First-principles data

FeMnPdNi [Pmmm], [010] axis strained uniaxially by +1% / GGA-PBE / maximum first-shell Mn–neighbour separation r_max 2.694 Å / average transverse strain -0.357 %
W₃MnCo₄P₄ [Pm], (010) in-plane biaxial strain of +1.6% / GGA-PBEsol / maximum first-shell Mn–neighbour separation r_max 2.513 Å
MnCu₂ [Pnma], [100] axis strained uniaxially by +3% / GGA-PBE / maximum first-shell Mn–neighbour separation r_max 2.702 Å / average transverse strain -1.033 %
Mn₃Fe₃Ga₂ [Amm2], (010) in-plane biaxial strain of -3% / GGA-PBEsol / maximum first-shell Mn–neighbour separation r_max 2.768 Å / out-of-plane strain ε_⊥ for the (010) orientation 7.427 %